SOGGA run on IrRh2Co2Pt3 (space group Fmmm), on the lattice of IrRh2Co2Ni3 finished: density of states within about 0.2 eV of the Fermi energy = 1.130 states/eV per atom, spin polarisation in the vicinity of the Fermi level = -7.57 %, largest single-site spin moment (m_max) = 1.397 μ_B
WC run on tetragonal Ir5Pt (space group P4/mmm, No. 123) finished: density of states within about 0.2 eV of the Fermi energy = 1.030 states/eV per atom
HSE12s run on orthorhombic Pd7Cu (space group Fmmm, No. 69) finished: density of states within about 0.2 eV of the Fermi energy = 0.935 states/eV per atom
r²SCAN run on orthorhombic NiAgCuAl (space group Pmmm, No. 47), +3% (001) biaxial strain, out-of-plane dimension fixed finished: density of states within about 0.2 eV of the Fermi energy = 0.431 states/eV per atom, Fermi-surface average of vF = 5.951 10⁵ m/s, ΔE vs. the undeformed cell = 23.01 meV/atom, average in-plane stress (tensile positive) = 8.736 GPa
r²SCAN run on tetragonal MnPt3Ni4 (space group P4/mmm, No. 123) (remark: not the ground state) finished: density of states within about 0.2 eV of the Fermi energy = 0.789 states/eV per atom, spin polarisation in the vicinity of the Fermi level = -56.79 %, largest single-site spin moment (m_max) = 3.784 μ_B
rev-vdW-DF2 run on cubic ZrCu3S4 (space group P-43m, No. 215), under biaxial strain of -1% in the (001) plane finished: density of states within about 0.2 eV of the Fermi energy = 1.015 states/eV per atom
r2SCAN+rVV10 run on Ru4IrNi (space group P3m1) finished: density of states within about 0.2 eV of the Fermi energy = 0.897 states/eV per atom
WC run on Li8Cu (space group C2/m) finished: density of states within about 0.2 eV of the Fermi energy = 0.430 states/eV per atom
HSE run on monoclinic TiSTe (space group P2/m, No. 10) finished: density of states within about 0.2 eV of the Fermi energy = 0.146 states/eV per atom
GFN1-xTB (tight binding) run on 1T-NbSe2 finished: density of states within about 0.2 eV of the Fermi energy = 1.208 states/eV per atom, Fermi-surface average of vF = 2.062 10⁵ m/s
r²SCAN run on rhombohedral Bi (space group R-3m), -2% biaxial strain in the (10-10) plane finished: density of states within about 0.2 eV of the Fermi energy = 0.071 states/eV per atom, ΔE vs. the undeformed cell = 4.496 meV/atom, average in-plane stress (tensile positive) = -1.011 GPa
GGA-PBEsol run on tetragonal Zr2TaMn3 (space group P4/mmm, No. 123), [001] axis strained by +1.6%, remaining dimensions unchanged finished: density of states within about 0.2 eV of the Fermi energy = 1.002 states/eV per atom, largest single-site spin moment (m_max) = 0.001 μ_B, ΔE vs. the undeformed cell = 4.046 meV/atom, stress along the uniaxial loading direction (positive for tension) = 5.295 GPa